First-principles data

Within HSE06, NbPdSi (niobium palladium silicide) (Pnma, no. 62) is found to have a calculated energy band gap of 0.00 eV.

Bi substituting for Sb (site 1 of 3) in SbTe (P-3m1) (1 in 24) was studied in r2SCAN+rVV10, where its substitutional energy equals -0.32 eV.

Within HSE06, the (100) surface of CuZn3Ga (Cmcm) (8.6 Å film) is found to have a calculated energy band gap of 0.00 eV.

The (001) surface of V4GaS8 (F-43m) (14.3 Å film) was studied in r2SCAN+rVV10, where its D(E) averaged from about 0.2 eV below to about 0.2 eV above E_F equals 0.565 states/eV per atom.

The (10-10) surface plane of thallium cobalt trichloride (TlCoCl3) (P6_3/mmc, no. 194) (film thickness 5.9 Å) was studied in PBEsol+SOC, where its D(E) averaged from about 0.2 eV below to about 0.2 eV above E_F equals 0.846 states/eV per atom, its maximum site-projected spin moment equals 2.450 Bohr magnetons and its maximum on-site orbital magnetic moment (absolute value) equals 0.151 Bohr magnetons.

Be2CdSe3 (beryllium cadmium selenide) (Fdd2, no. 43) was studied in PET-OMAD-S+D3(BJ) (machine-learned potential), where its volume per atom equals 19.4 Å^3/atom.

Within PBEsol, Na2ZrTeO6 (R-3, no. 148) is found to have a B_0 of 139 GPa.

The (010) surface plane of Ag2HgSnS3Te (Cm, no. 8) (film thickness 8.2 Å) was studied in HSE06, where its CBM depth below vacuum equals 4.38 eV.

Within B1WC, a Mn substitutional on Mg (4-fold site) in majindeite (Mg2Mo3O8) (substitution level 1/4) (remark: doubtful: this method may have relaxed the cell to another structure than the given one) is found to have a maximum site-projected spin moment of 4.414 Bohr magnetons.

Fe7CoB4 (Amm2) was studied in HSE06, where its D(E) averaged from about 0.4 eV below to about 0.4 eV above E_F equals 0.309 states/eV per atom, its spin polarisation near the Fermi level equals -20.38 % and its maximum site-projected spin moment equals 3.105 Bohr magnetons.

Within vdW-DF-cx, the (110) surface plane of V-Cr compound VCr (Imma, no. 74) (film thickness 9.4 Å) is found to have a D(E) averaged from about 0.2 eV below to about 0.2 eV above E_F of 1.057 states/eV per atom.

Within r2SCAN, a neutral P-on-Sb antisite in In3PSb2 (P-3m1) (24-atom cell, from the pure elements) is found to have a defect formation enthalpy ΔH_f of 0.04 eV.

The (010) surface plane of MoCS (Cmc2_1, no. 36) (film thickness 20.2 Å) was studied in r2SCAN-L, where its workfunction equals 4.76 eV.

The (11-20) surface of K2AlF6 (P-3m1) (11.2 Å film) was studied in HSE06 (remark: doubtful: a missing or small moment may come from starting with too little spin, or none), where its D(E) averaged from about 0.2 eV below to about 0.2 eV above E_F equals 0.459 states/eV per atom.

The (001) surface plane of epsilon-Cu3Sn (Pmmn, no. 59) (film thickness 14.3 Å) was studied in r2SCAN, where its D(E) averaged from about 0.2 eV below to about 0.2 eV above E_F equals 0.346 states/eV per atom.

Within M05, TeSO4 (Cc, no. 9) is found to have a calculated maximum gap around the Fermi energy of 5.304 eV and a calculated occupied-unoccupied gap of 5.304 eV.

A N substitutional on O (next to 1 P) in H2MnPO5 (C2/c, no. 15) (substitution level 1/20) was studied in HSE06 (remark: not the ground state), where its a-axis length equals 6.762 angstrom, its b-axis lattice constant equals 7.590 angstrom, its unit-cell parameter c equals 7.418 angstrom, its average distance from the dopant site to its nearest neighbor equals 1.588 angstrom and its ΔV/V (per-atom volumes) equals -1.705 %.

The (010) surface plane of Cd3S2Se (Cc, no. 9) (film thickness 10.9 Å) was studied in PBEsol, where its surface energy γ equals 0.35 J m⁻².

Within rVV10, a 2D slab of HPbOI (C2/m, no. 12) (2L) is found to have a CBM depth below vacuum of 3.82 eV.

Within HISS, chalcopyrite ZnGeSb2 is found to have a direction-averaged hole mass m_h (harmonic mean) of 0.111 mₑ.

The (110) surface of Co2C (Pnnm) (9.1 Å film) was studied in PBEsol, where its D(E) averaged from about 0.2 eV below to about 0.2 eV above E_F equals 1.133 states/eV per atom, its spin polarisation near the Fermi level equals -42.34 % and its maximum site-projected spin moment equals 1.027 Bohr magnetons.

Within SevenNet-l3i5 (machine-learned potential), the Ni-Pt-Ag-Cu compound Ni2PtAgCu4 (Pmm2, no. 25) is found to have a formation energy of 0.03 eV per atom.

Within HSE06, a Bi substitutional on Ge in chalcopyrite cadmium germanium phosphide (substitution level 1/10) is found to have a calculated maximum gap around the Fermi energy of 0.588 eV, a calculated occupied-unoccupied gap of 0.451 eV, a total magnetization of the cell of 1 Bohr magnetons and a maximum site-projected spin moment of 0.128 Bohr magnetons. When undoped CdGeP2 (I-42d) is measured, the band gap is 1.8 eV.

Within PBE0, ordered K0.5Na1.5O (Imma, no. 74) is found to have a calculated energy band gap of 2.92 eV.